product complex of the gas-phase ligand exchange Pt(MeCp)(CH3)3 + AlI3 → Pt(MeCp)(CH3)2I + Al(CH3)I2, singlet by ωB97X-D3(BJ) => Al-C distance (bond that the reaction forms) 1.94 Å, Al-C Mayer bond order (bond that the reaction forms) 1.15
amorphous MoO3 with 4.1 OH per nm² (a model of molybdenum's native oxide), reaction Hf(OtBu)4 → Hf(OtBu)3* + OtBu* (Hf(OtBu)4 = tetrakis(tert-butoxo)hafnium), 1.46 nm² cell, gas at 10 Pa by transition-state theory on r2SCAN+rVV10 (remark: this method missed its lab check on sticking probabilities; from a constrained structure, not a true saddle; one patch of a glass that a learned potential made; with estimated vibrations) => log10 of the prefactor of the reaction from the adsorbed state in s⁻¹ (250 °C) 14.8, log10 of the rate constant of the reaction from the adsorbed state in s⁻¹ (250 °C) 11.4
the reaction CH3C(CH2)N* → CH3C(CH)N* + H* on Al/Ni-terminated NiAl(110) by rev-vdW-DF2 (remark: this method missed its lab check) => activation barrier from the adsorbed reactant 0.68 eV
polar o-ZrO₂ with 3.12% of the cations replaced by Mg and 1.56% of the O sites left vacant as compensation, clamped to the polar phase's (111) plane at -2% biaxial strain, in its own lowest orientation, one quasi-random Zr31MgO63 cell by PBEsol (remark: not checked against measurements) => calculated band gap (counting any defect levels) 3.61 eV
gas-phase reaction Rh(cod)Cp → Rh(cyclo[CH2CH2CHCHCH2CHCHCH])Cp + H, cod: 1,5-cyclooctadiene by r2SCAN-D4//PBE0-D3(BJ) (remark: not checked against measurements) => reaction enthalpy at 298 K 350.2 kJ/mol
Sc4BCl6 (space group Pbam), r2SCAN structure, axes c < a < b by HSE06 => product ρλ of resistivity and mean free path (constant mean free path, along a) 416 ×10⁻¹⁶ Ω m², product ρλ of resistivity and mean free path (constant mean free path, along b) 388 ×10⁻¹⁶ Ω m², product ρλ of resistivity and mean free path (constant mean free path, along c) 23.1 ×10⁻¹⁶ Ω m², product ρλ of resistivity and mean free path (constant mean free path, from the conductivity's mean over directions) 62.1 ×10⁻¹⁶ Ω m²
aqueous-phase [Al(NH₂OH)(H₂O)₅]3+, octahedral, singlet, ligand bound by 1 O on N, protonated at amine N; ligand, in any protonation state: hydroxylamine by ωB97M-V/SMD//B3LYP-D4 with no outer waters => intrinsic atomic orbital charge on Al 1.55 e, intrinsic atomic orbital charge on the NH2OH ligand 0.30 e, mean intrinsic atomic orbital charge per water ligand 0.23 e, intrinsic atomic orbital charge on the most positive H 0.461 e
non-crystalline Hf₂Si₂O₅N₂, reaction Si-O + H2O → Si-OH + H-O of one molecule with one Si-O bond, lowest found in a search over such bonds by r2SCAN+rVV10 (remark: this method missed its lab check on reaction energies; a learned potential made the glass; the search is unsure in glasses with a metal; includes a lasting rearrangement of the glass) => reaction energy (from the free gas and the empty glass, negative if favourable) -1.12 eV
θ-TaN (space group P-6m2), Cd on Ta's site by RPBE (remark: not checked against measurements) => relaxation volume 4.4 Å³, slope of the formation energy with tensile biaxial strain in the (001) plane -203 meV/%, slope of the formation energy with tensile strain under uniaxial stress along [100] -72 meV/%
the reaction CNH* → CN* + H* on Al-terminated γ-TiAl(110) by rev-vdW-DF2 (remark: this method missed its lab check) => activation barrier from the adsorbed reactant 0.96 eV
0.5 ML O(3-fold hollow)/Mo(110)-(2×1), C atom (in CH3; bonded to 3 H, and to 3 Mo of the surface) of reacted HfCp2Me2 (split into C11H13Hf (on O) and CH3 (on Mo)), coverage 0.89 per nm² by r2SCAN on r2SCAN+rVV10 geometries (remark: other products may be lower) => Bader charge of C (ground state) -0.51 e, Bader charge of C (with the core hole, counting its charge) -1.25 e, adsorbate's gain of Bader electrons with the core hole (which overstates the charge transfer) 0.58
clean Al(111), B atom (bonded to 3 Cl, and to Al of the surface) of intact adsorbed BCl3, coverage 0.91 per nm² by r2SCAN ΔSCF on r2SCAN+rVV10 geometries (remark: its lab check passed, but had no case like this) => core-level B 1s binding energy (from the Fermi level, calibrated to one measured line) 191.04 eV
surface-hydroxylated m-HfO₂(-111) (2.3 OH_t and 2.3 OH_br per nm²), surface Hf atom (bonded to 6 O, and to O of the adsorbate; 1.7 Å below the adsorbate-free surface's top heavy atom) beside the adsorbed product of the step O-HfCl3* + H2O → O-HfCl2(OH)* + HCl (earlier: HfCl4 binds at O-H and loses Cl as HCl), coverage 0.76 per nm² by r2SCAN ΔSCF on r2SCAN+rVV10 geometries (remark: its lab check passed, but had no case like this; the product may have lower forms; less sure for a transition metal in a compound) => core-level Hf 4f7/2 binding-energy shift (relative to the substrate's own line) 0.09 eV, initial-state part of the Hf 4f7/2 shift (relative to the substrate's own line) 0.00 eV, final-state (screening) part of the Hf 4f7/2 shift (relative to the substrate's own line) 0.09 eV
low-density a-InGaZnO₄ model with ρ = 5.53 g·cm⁻³, O atom (of those within 4 Å) whose 1s level changes most at an O vacancy holding one H (charge -1; with two electrons trapped on metals) by r²SCAN (remark: such values missed their lab check; a learned potential made the glass; some sites may ionize in a larger cell; some sites aren't minima in HSE06; some sites include a lasting rearrangement of the glass; most sites are probably less stable than at charge +1) => size of the quadrupole coupling C_Q of ¹⁷O (mean over the 3 sites where it's bonded to 1 In, 1 Ga and 2 Zn) 2.62 MHz
MoO2Cl2 adsorbed on Si-terminated Mo3Si(110) by rev-vdW-DF2 => Mo-O bond length within the adsorbate 2.06 Å
reaction Rh(acac)(cod)* → Rh(cod)* + acac* on Rh(111) precovered with 1.3 acac per nm², 1.57 nm² cell, acac: acetylacetonate, cod: 1,5-cyclooctadiene by RPBE//rev-vdW-DF2 (remark: the clean surface's value is doubtful) => energy of the transition state less that on the clean surface, both relative to the gas 0.90 eV
bare, unpassivated (0001) surface of the α polymorph of Al₂O₃, C atom (in C3H5O2; bonded to 2 O and C) of reacted EtCOOH (split into C3H5O2 (on Al) and H (on O)), coverage 0.73 per nm² by r2SCAN ΔSCF on r2SCAN+rVV10 geometries (remark: other products may be lower; less sure, as electrons probably drifted into a level that the hole pulls down) => core-level C 1s binding energy (from the vacuum level of the adsorbate-free surface, calibrated to one measured line) 293.79 eV
orthorhombic Si₂CN₄ (space group Aea2), zinc in an interstitial position (Znᵢ) by r2SCAN with HSE06 band edges (remark: a lower state may be missing; such peaks were too low in GaN) => emission peak if radiative (electron capture at charge +2) 1.63 eV
unfunctionalized TiN(100), ordered monolayer of the alkyne C14H26 (R-C≡CH → RCC* + ½ H2, R = dodecyl), 4.48 molecules per nm², 2 per cell by optB88-vdW on rev-vdW-DF2 geometries (remark: this kind of calculation missed its lab check; such changes were mostly too negative; noisy by about 0.05 eV) => change in work function on coating 0.70 eV
clean (10-10)-oriented AlN surface, surface Al atom (bonded to 3 N, and to C of the adsorbate; 0.1 Å below the adsorbate-free surface's top heavy atom) beside intact adsorbed CO, coverage 1.08 per nm² by r2SCAN on r2SCAN+rVV10 geometries => Bader charge of Al (ground state) 2.39 e, Bader charge of Al (with the core hole, counting its charge) 2.64 e
monoclinic (P21/c) HfO2 with N on 1.56% of the anion sites and F on 1.56% of the anion sites, stress-free, Hf32O62NF cell by r²SCAN (remark: not checked against measurements) => mean optical permittivity 4.56
gaseous P(NMe2)3⁺, doublet, cation of: tris(dimethylamino)phosphine by ωB97X-D3(BJ) => P-N distance (center to ligand) 1.638 Å, N-P-N angle 110 degrees
gaseous SiH3(dmp), name: (3-dimethylaminopropyl)silane by ωB97X-D3(BJ) => C-Si-N angle 77 degrees, smallest H-Si-H angle 104 degrees, largest H-Si-H angle 112 degrees, smallest H-Si-N angle 74 degrees, largest H-Si-N angle 178 degrees
O adatom on freestanding monolayer 1T-SnS₂ by rev-vdW-DF2 (remark: the same atoms are lower as another defect; one charge is never the lowest in HSE06 (negative U); such values missed their lab check) => transition level above valence band (+2/+1) -0.15 eV, transition level below conduction band (+2/+1) 1.64 eV, transition level relative to the vacuum level (+2/+1) -7.10 eV, transition level above valence band (+1/0) -0.08 eV, transition level below conduction band (+1/0) 1.56 eV, transition level relative to the vacuum level (+1/0) -7.02 eV
an extra Sn atom in amorphous AlN, Fermi level at mid-gap by r2SCAN+rVV10 on r2SCAN geometries (remark: not checked against measurements; a learned potential made the glass) => most stable charge state 1 e
reaction Ti(CH3)Cl3* + Si* → Ti(CH3)Cl2* + SiCl* on Si-terminated C54-TiSi2(111) by rev-vdW-DF2 (remark: the barrier may be too low, as DFT didn't follow the whole path) => Ti-Cl distance in the transition state (breaking bond) 3.20 Å, Cl-Si distance in the transition state (forming bond) 2.16 Å, magnitude of the transition state's imaginary frequency (rigid slab) 56 cm-1, net Bader charge on the adsorbate in the transition state -0.85 e, zero-point correction to the forward barrier -0.02 eV
Ga-doped SiGe (F-43m, 8.7×10²⁰ cm⁻³, 3.7% of Ge sites substituted), ordered alloy, periodic array of neutral dopants, at the undoped r2SCAN lattice, no spin-orbit coupling by HSE06 on r2SCAN geometries (remark: not checked against measurements) => dopant scattering potential for holes (rms matrix element times cell volume, between states 0.65 Å⁻¹ apart and 0.43 eV from the band edge) 42 eV Å³
reaction ZrOI(g) + e⁻ → ZrI⁻(g) + O(g) by ωB97M-V//ωB97X-D3(BJ) (remark: not checked against measurements) => thermochemical threshold energy at 0 K 6.53 eV
H₂O* on Cu(111) by rev-vdW-DF2 (remark: this method missed its lab check on binding energies) => harmonic free energy of adsorption at 10 Pa (200 °C) 0.70 eV, harmonic free energy of adsorption at 10 Pa (300 °C) 0.89 eV, harmonic free energy of adsorption at 10 Pa (400 °C) 1.08 eV
the aqueous cleavage of the Si-O bond of Si(OH)3-OGe(OH)3 (a cluster model of SiGe's oxide) by acid hydrolysis with H3O⁺, 3 further explicit waters, etchant at 1 mol/L, associative path by ωB97M-V/C-PCM//B3LYP-D4 (remark: this method missed its lab check; probably too high, as the hydronium must stay beside the bond) => Gibbs energy barrier at 25 °C (largest rise from the reactants or any minimum reached first) 92.3 kJ/mol, log10 of the Eyring rate per bond in s⁻¹ (25 °C, 1 mol/L of etchant) -3.4
cubic HfN (space group Fm-3m), silver in an interstitial position (Agᵢ) by r²SCAN (remark: not checked against measurements; it pushes an atom of N off its site) => solution energy (against bulk Ag) 10.94 eV
B4 ZnO, nitrogen in an interstitial position (Nᵢ), charge +1, spin 1, about Cs symmetry, nucleus: O with 1 N at 1.25 Å and 2 Zn at 2.11 to 2.13 Å, 1.25 Å from the atom with the most spin by DD-PBE0 on HSE06 geometries => isotropic ¹⁷O hyperfine coupling a -25.7 MHz, axial ¹⁷O hyperfine coupling b (A∥ = a + 2b) 26.8 MHz, quadrupole coupling eQVzz/h of ¹⁷O -6.89 MHz, net spin on the atom (in its Voronoi cell) 0.574 electrons